Computed values

At the RPBE level, the (001) surface of rock-salt YN (space group Fm-3m) (12.1 Å film) shows an electron affinity of 2.8 eV.
At the PBE level, a (11-20) film of CoFe (about 9 Å thick, with Mn for the outermost Fe) (remark: doubtful: the cells may differ in a second way, such as a distortion that only some of them made, so their differences needn't come from the stated change) shows a magnetic moment of 2.4 μB per atom.
At the PBEsol level, a neutral Y-on-Sc antisite in ScYO3 (space group C2/m) (30-atom cell, from the pure elements) shows a formation energy of 0.1 eV.
According to PBEsol, monoclinic ZnMg4O5 (space group #12) has a lowest optical phonon at the zone centre (negative if imaginary) of 146.6 cm⁻¹.